MFM capacitor at V = 0 (film: Pca21 Hf<sub>0.5</sub>Zr<sub>0.5</sub>O<sub>2</sub> (111), both electrodes: Ru (0001)), 6 cation layers, ordered alloy, hcp Ru strained to match the film, abrupt interfaces, single domain, P referenced to cubic fluorite, 1/2 extra N per outermost cation at the top interface, P pointing toward that interface | RPBE on r2SCAN+rVV10 geometries (remark: not checked against measurements) | change in electron barrier height at the top interface relative to the stoichiometric interface 0.13 eV
MFM capacitor at V = 0 (film: Pca21 Hf<sub>0.5</sub>Zr<sub>0.5</sub>O<sub>2</sub> (001), both electrodes: W (110)), 8 cation planes thick, ordered alloy, bcc W strained to fit the film, abrupt single-domain model, polarization counted from cubic fluorite, with 1/2 O removed for each outermost cation at its top interface, polarized toward the top interface | RPBE on r2SCAN+rVV10 geometries (remark: not checked against measurements) | change in electron barrier height at the top interface relative to the stoichiometric interface -0.77 eV